First-principles data

V2RuSi (Ama2) was studied in r2SCAN, where its C_abs/V of a small sphere in water (400–700 nm) equals 9.5 μm²/μm³ and its C_abs/V of a small sphere in water (700–1350 nm) equals 3.4 μm²/μm³. SrPt5Ga3 (Cmcm) was studied in r2SCAN, where its partial DOS of Sr 4d states at EF per eV and Sr atom equals 0.25, its partial DOS of Pt 5d states at EF per eV and Pt atom equals 0.27, its partial DOS of Ga 4s states at EF per eV and Ga atom equals 0.058 and its partial DOS of Ga 4p states at EF per eV and Ga atom equals 0.31. Dy3Ni6Al2 (Im-3m) was studied in r2SCAN, where its reflectance at 450 nm equals 52 %, its reflectance at 550 nm equals 65 %, its reflectance at 633 nm equals 70 % and its reflectance at 650 nm equals 68 %. trirutile-type magnesium tantalate was studied in r2SCAN, where its EFG Vzz (Mg) equals 0.49 ×10²¹ V/m², its η of the EFG at Mg equals 0.82, its Mg quadrupolar coupling constant CQ (absolute value) equals 2.37 MHz, its highest Mg NQR frequency equals 0.645 MHz, its EFG Vzz (Ta) equals -10.5 ×10²¹ V/m² and its η of the EFG at Ta equals 0.98. LaZnGa (P63/mmc) was studied in r2SCAN, where its C_abs/V of a small sphere in water (400–700 nm) equals 19 μm²/μm³ and its C_abs/V of a small sphere in water (700–1350 nm) equals 6.4 μm²/μm³. Rb2Zn3GeP4 (C222) was studied in r2SCAN, where its average partial charge on rubidium by Bader partitioning equals 0.80 e, its average partial charge on zinc by Bader partitioning equals 0.64 e, its average partial charge on germanium by Bader partitioning equals 0.70 e and its average partial charge on phosphorus by Bader partitioning equals -1.06 e. Within r²SCAN+rVV10, Cs2Au2SnS4 (Fddd) is found to have an average electron effective mass of 0.44 m₀. Within HSE06, FrBi4F13 (I-4) is found to have a calculated minimum direct band gap of 6.65 eV, a calculated band-gap energy (incl. SOC) of 5.69 eV and a calculated minimum direct band gap with spin-orbit coupling of 5.87 eV. Sc3RhAu2 (P4/mmm) was studied in r2SCAN, where its 3d orbital population per Sc atom (occupied states) equals 1.8, its Sc 3d-band center vs. EF (occupied states) equals -2.53 eV, its 4d orbital population per Rh atom (occupied states) equals 8.5, its Rh 4d-band center vs. EF (occupied states) equals -2.88 eV, its 5d orbital population per Au atom (occupied states) equals 9.6 and its Au 5d-band center vs. EF (occupied states) equals -5.27 eV. CaPd2Si (Pnma) was studied in r2SCAN, where its atomic volume equals 18 Å^3/atom. Within r2SCAN, Y4AuS2 (Cmcm) is found to have a free-carrier plasma energy without interband screening of 2.35 eV, a minimum unscreened plasma energy over polarizations of 1.70 eV, a lowest bulk plasmon energy of 12.90 eV, a −Re(ε)/Im(ε) at a wavelength of 633 nm of 0.15, a percentage of solar radiation absorbed by an opaque slab of 51 % and a visible light transmittance of a 10 nm film of 47 %. Within r2SCAN, Rh8Ir (I4/mmm) is found to have an interband ε2 at 3 eV of 16 and an interband ε2 at 5 eV of 4.0.